Simulation summary

Cs$_{6}$AgAuO$_{2}$ in P$\bar{6}$m2
functional: WC
remark: doubtful: it includes the strain energy of another functional's geometry
enthalpy of mixing ΔH$_{mix}$ from the P63/mmc end members Cs$_{3}$AuO and Cs$_{3}$AgO: 1.037 meV atom⁻¹